We ran GGA-PBE on a (11$\bar{2}$0)-oriented HfMoN$_2$ surface in P$\bar{6}$m2 (film 9.0 angstroms in thickness) and found that its work function is 2.80 eV.